{"formula": "PbCdSe2", "sg": "R-3m", "xc": "RPBE", "remark": "doubtful: it includes the strain energy of another functional's geometry", "formation energy [eV/atom]": -0.4}
{"formula": "CaAg", "sg": "Cmcm, no. 63", "case": "(010) face, 17.1 Å film", "xc": "PET-MAD-S 1.6 (machine-learned potential)", "surface energy [J/m2]": 0.5}
{"formula": "cuprite (Cu2O)", "case": "(111) face, 4.9 Å film", "xc": "DFT (PBEsol)", "surface energy [J/m2]": 0.9}
{"formula": "NbWC", "sg": "P3m1, no. 156", "case": "(11-20) face, 4.6 Å film", "xc": "MACE-MPA-0 (machine-learned potential)", "surface energy [J/m2]": 2.7}
{"formula": "fcc Ru", "case": "(001) face, 5.6 Å film", "xc": "CHGNet 0.3.0 (machine-learned potential)", "surface energy [J/m2]": 2.1}
{"formula": "Sc3CoC4", "sg": "Immm, no. 71", "xc": "DFT (PBE)", "remark": "doubtful: it includes the strain energy of another functional's geometry", "formation energy [eV/atom]": -0.5}
{"formula": "FeAs2", "sg": "Pnnm", "case": "Ir substituting for Fe, 1 in 8", "xc": "DFT (PBEsol)", "substitution energy [eV]": -0.1}
{"formula": "RuIrO4", "sg": "Cmmm, no. 65", "xc": "SevenNet-0 (machine-learned potential)", "remark": "without LO-TO splitting", "highest zone-center phonon frequency [cm-1]": 634}